Computed values

rev-vdW-DF2 predicts that the reaction Ir(EtCp)(cod)* + O* → Ir(cyclo[C(CHCH3)CHCHCHCH])(cod)* + OH* on Ir(111) (cod: 1,5-cyclooctadiene) (remark: this method puts whole depositions too far uphill) has a reaction energy (each species adsorbed separately) of -2.66 eV.
binary-encounter-Bethe (BEB) theory on Hartree-Fock orbitals with an ωB97M-V threshold predicts that gaseous MgH2 (name: magnesium dihydride) (remark: not checked against measurements) has a peak total electron-impact ionization cross section of 4.40 Å² and an electron energy at the peak of the ionization cross section of 46 eV.
RPBE//rev-vdW-DF2 predicts that the dissociation of adsorbed CH2C(CH2)OH into adsorbed CH2C(CH2)O and H on Cu(111) has an activation barrier from the adsorbed reactant of 1.00 eV.
r²SCAN gives Hf at a substitutional site in C (Fd-3m) (spin magnetic moments of 1 and 0 μB in charge states +1 and 0, respectively) (remark: the carrier changes its orbital on the way; from an extrapolated curve; such barriers missed their lab check, and real ones can be far lower) a classical capture barrier from the configuration-coordinate curves (hole capture at charge 0) of 0.01 eV.
DD-RSH-CAM predicts that interstitial Ru in B-Nb2O5 (C2/c) (remark: a lower state may be missing; less sure for a partly filled d or f shell; this method missed its lab check) has a transition level above valence band (+5/+4) of 1.97 eV, a transition level below conduction band (+5/+4) of 2.99 eV, a transition level above valence band (+4/+3) of 2.52 eV, a transition level below conduction band (+4/+3) of 2.44 eV, a transition level above valence band (+3/+2) of 2.91 eV and a transition level below conduction band (+3/+2) of 2.06 eV.
r²SCAN gives an O atom (bonded to 2 In and 2 Zn at 1.98 to 2.32 Å) in amorphous In-Ga-Zn-O (In:Ga:Zn = 1:1:4) (quenched structure 3, no defects) (remark: such values missed their lab check; a learned potential made the glass) a quadrupole coupling C_Q of ¹⁷O of 1.64 MHz and a field-gradient asymmetry η of 0.65.
PBEsol on rescaled r²SCAN geometries predicts that a free-standing (100) slab, 1.02 nm thick, of Al3Sc intermetallic (Pm-3m) (5 atomic layers, Al-terminated on both sides, ordered N adlayer of 6 atoms/nm² on the top surface, T = 300 K, transport along [011]) (remark: not checked against measurements) has a ballistic conductance per width (Fermi level shifted by -0.2 eV) of 7.02 G₀/nm, a ballistic conductance per width (Fermi level shifted by -0.1 eV) of 6.65 G₀/nm, a ballistic conductance per width (Fermi level shifted by +0.1 eV) of 5.06 G₀/nm and a ballistic conductance per width (Fermi level shifted by +0.2 eV) of 4.87 G₀/nm.
r²SCAN with a full core hole predicts that an O atom (neighbours In at 2.10 Å (which has 5 O), In at 2.18 Å (5 O), In at 2.18 Å (5 O), In at 2.52 Å (6 O)) in amorphous In-Ga-Zn-O (In:Ga:Zn = 10:1:1) (pristine structure from quench run 3, 1 eV line broadening, absolute energy scale set by the measured peak of ZnO) (remark: not checked against measurements; a learned potential made the glass) has a peak cross-section of the O K-edge absorption (1st of 4 peaks) of 1.15 Mb, a peak cross-section of the O K-edge absorption (2nd of 4 peaks) of 0.80 Mb, a peak cross-section of the O K-edge absorption (3rd of 4 peaks) of 0.78 Mb and a peak cross-section of the O K-edge absorption (4th of 4 peaks) of 0.42 Mb.
RPBE + a Boltzmann size-effect model gives Au2TiAl intermetallic (Fm-3m) ((111) single crystal, transport along [10-1], fully diffuse surface scattering (p = 0)) (remark: not checked against measurements; its bulk resistivity comes from a calculation that missed its lab check; the lattice has imaginary phonons at 295 K in one or more functionals) a thin-film resistivity at 295 K (5 nm thick) of 65.7 μΩ cm, a thin-film resistivity at 295 K (10 nm thick) of 58.0 μΩ cm and a thin-film resistivity at 295 K (20 nm thick) of 54.6 μΩ cm.
ωB97M-V/SMD//B3LYP-D4 predicts that the aqueous cleavage of the Sn-O bond of Sn(OH)3-OZn(OH)(H2O)2 (a cluster model of an oxide of In, Ga, Zn or Sn, such as IGZO or ITO) by acid hydrolysis with H3O⁺ (3 additional explicit water molecules, 1 M etchant, hydrolysis) (remark: this method missed its lab check; the metal has fewer neighbors than in many solids, so may react far more easily than its film; the metal may hold too few waters; ωB97M-V's barriers on metals are below measured ones; forms with a further bridge, which can be much lower, were left out) has a gas-phase electronic part of the Gibbs energy barrier at 25 °C of 45.3 kJ/mol, a continuum solvation part of the Gibbs energy barrier at 25 °C of 30.4 kJ/mol, a zero-point part of the Gibbs energy barrier at 25 °C of -0.5 kJ/mol, a thermal enthalpy part of the Gibbs energy barrier at 25 °C of -2.4 kJ/mol and an entropic (-TΔS) part of the Gibbs energy barrier at 25 °C of 3.2 kJ/mol.
r²SCAN gives an O vacancy holding one H (charge 0; as H on metal; the missing O was bonded to 2 Ga and 1 Zn; nearest metals Ga at 1.8 Å, Ga at 2.0 Å, Zn at 2.1 Å, Ga at 2.9 Å and Ga at 3.6 Å) in amorphous In-Ga-Zn oxide (In:Ga:Zn = 1:4:1) (remark: not checked against measurements; a learned potential made the glass; it may ionize in a larger cell; this form is never the stable one in HSE06) a standard deviation of the whole ESR pattern from In, Ga and H hyperfine splittings of 153.6 mT, a standard deviation of the whole ESR pattern from In, Ga and H hyperfine splittings (without the nucleus that adds most) of 20.5 mT and a participation ratio of the spin (as a share of a cell of about 170 atoms) of 0.024.
ωB97X-D3(BJ) gives gaseous SiOI2⁻ (doublet, anion of: diiodooxosilicon) a harmonic wavenumber (mode 1 of 6 in ascending order) of 67 cm-1, a harmonic wavenumber (mode 2 of 6 in ascending order) of 162 cm-1, a harmonic wavenumber (mode 3 of 6 in ascending order) of 192 cm-1, a harmonic wavenumber (mode 4 of 6 in ascending order) of 308 cm-1, a harmonic wavenumber (mode 5 of 6 in ascending order) of 344 cm-1 and a harmonic wavenumber (mode 6 of 6 in ascending order) of 1155 cm-1.
ωB97X-D3(BJ) predicts that gaseous IrBr4⁺ (singlet, cation of: iridium tetrabromide) has a Hirshfeld charge on the Ir atom of 0.35 e and a Hirshfeld charge on each Br atom of 0.16 e.
ωB97X-D3(BJ) gives the bimolecular gas-phase insertion step SiF2 + TiBr4 → Ti(SiBrF2)Br3 a Ti-Br distance (broken bond, in the product) of 3.86 Å, a Ti-Br Mayer bond order (broken bond, in the product) of 0.06, a Ti-Si distance (new bond in the product) of 2.49 Å, a Ti-Si Mayer bond order (new bond in the product) of 0.92, a Si-Br distance (new bond in the product) of 2.19 Å and a Si-Br Mayer bond order (new bond in the product) of 1.20.
r²SCAN+rVV10 predicts that the etch reaction ZnO(s) + 2 HCl(g) + PMe3(g) → ZnCl2(PMe3)(g) + H2O(g) of bulk ZnO crystal (P63mc) has an overall reaction energy per atom removed of -1.04 eV.
HSE06 gives a Hf atom (bonded to 7 O at 2.04 to 2.25 Å; 6.1 Å into the amorphous HfO2 from the interface) in a stack of a-HfO2/a-SiO2 stack (remark: one small model of the interface) an intrinsic-atomic-orbital (IAO) charge of Hf (ground state) of 1.58 e.
BEEF-vdW on rev-vdW-DF2 geometries predicts that an ordered monolayer of the phosphonic acid C11H26NO3P (R-PO(OH)2 → RPO3H* + H*, R = 11-aminoundecyl, H* on a surface anion) on bare Cu2O(111) (3.23 molecules per nm², 1 per cell) (remark: not checked against measurements; a non-stoichiometric surface may be more stable; includes a rearrangement of the surface) has a reaction energy per molecule (from the uncoated surface and the gas, negative if favourable) of -2.79 eV.
PBEsol (partly with r²SCAN force constants) + T-matrix and Boltzmann transport gives a Cr substitutional on B in zincblende BP (F-43m) (charge state 0, 3 unpaired spins, defect concentration 1e20 cm⁻³) (remark: the same calculation in r2SCAN missed its lab check; leaves out scattering by the defect's spin or reorientation; rough, as its electronic state depends on the k-points; sensitive to a small gap between the defect's levels) a mean phonon-defect scattering rate from the force-constant change alone (1.5 THz) of 8.0 ns⁻¹, a mean phonon-defect scattering rate from the force-constant change alone (2 THz) of 71 ns⁻¹, a mean phonon-defect scattering rate from the force-constant change alone (3 THz) of 350 ns⁻¹, a mean phonon-defect scattering rate from the force-constant change alone (4 THz) of 71 ns⁻¹, a mean phonon-defect scattering rate from the force-constant change alone (6 THz) of 170 ns⁻¹ and a mean phonon-defect scattering rate from the force-constant change alone (8 THz) of 150 ns⁻¹.
PBEsol ΔSCF on r²SCAN+rVV10 geometries predicts that a surface Ni atom (bonded to 4 Si, and to Br of the adsorbate; 0.2 Å above the adsorbate-free surface's top heavy atom) beside reacted SiBr4 (split into Br3Si (on Ni and Si) and Br (on Si)) on clean NiSi(010) surface (indexed in Pnma with b as the shortest axis) (0.89 nm⁻² coverage) (remark: its lab check passed, but had no case like this; the thin slab distorts; the surface is metastable, as it has a lower form; other products may be lower) has a core-level Ni 2p3/2 binding-energy shift (relative to the substrate's own line) of -0.81 eV.
PBEsol predicts that the Cr–vacancy pair moving on the Ti sublattice in C54 TiSi2 (Fddd) (path: the lowest for long-range travel along one line) (remark: a rival form or path lies close; not checked against measurements) has a migration volume (positive if pressure raises the barrier) of 8.4 Å³, a slope of the migration barrier with tensile biaxial strain in the (001) plane of -122 meV/% and a slope of the migration barrier with tensile strain under uniaxial stress along [100] of -50 meV/%.
PBEsol gives a 6-atom W cluster on bare WC(0001), ending in W (lowest-energy structure found, unreacted with the surface) (remark: the same calculation in r2SCAN+rVV10 missed its lab check; a larger cell may hold a lower, longer shape) a binding energy per atom against isolated adatoms (positive if bound) of 0.80 eV, an energy to detach one atom as an isolated adatom of 1.16 eV, an energy per atom relative to the bulk metal of 1.41 eV, a binding energy per atom against free atoms (positive if bound) of 7.74 eV, an energy to split into adsorbed clusters of 4 and 2 atoms of 1.34 eV and an energy to split into adsorbed clusters of 3 and 3 atoms of 2.17 eV.
r²SCAN gives Al at a substitutional site adjacent to C at a substitutional site in Si (charge -1, C3v symmetry, local vibrational mode: the highest of 2, 2-fold degenerate) an isotope shift of the harmonic wavenumber (¹³C in place of ¹²C at the defect's C) of -19.9 cm-1.
PBEsol + non-self-consistent spin-orbit coupling on rescaled r²SCAN geometries gives a free-standing (100) slab, 1.75 nm thick, of W (Im-3m) (conduction along [011] at 300 K, 11 atomic planes thick) (remark: not checked against measurements) a ballistic conductance per width (Fermi level shifted by -0.2 eV) of 13.9 G₀/nm, a ballistic conductance per width (Fermi level shifted by -0.1 eV) of 13.1 G₀/nm, a ballistic conductance per width (Fermi level shifted by +0.1 eV) of 12.7 G₀/nm and a ballistic conductance per width (Fermi level shifted by +0.2 eV) of 14.0 G₀/nm.
transition-state theory on r²SCAN+rVV10 gives the reaction Mo(CO)6 → MoC6O6(NH2)* (in which the surface's Si-N bond parts, with what it took from the surface in brackets) at a full inhibitor layer of benzotriazole (bound by benzotriazole + NH2* → C6H4N3* + NH3; 3.4 per nm²), less one molecule per cell, on amorphous Si3N4 surface with 4.3 NH2 nm⁻² and 4.3 NH nm⁻² (1.16 nm² surface unit cell, gas-phase pressure of 10 Pa) (remark: not checked against measurements; from a constrained structure, not a true saddle; its edge-sharing tetrahedra may be unusually reactive; one patch of a glass that a learned potential made; the final products' energy is unknown; the slab has a lower form; with estimated vibrations) a log10 of the net rate per site in s⁻¹, ignoring competing reactions (150 °C) of -36.5, a log10 of the net rate per site in s⁻¹, ignoring competing reactions (250 °C) of -29.6 and a log10 of the net rate per site in s⁻¹, ignoring competing reactions (350 °C) of -24.9.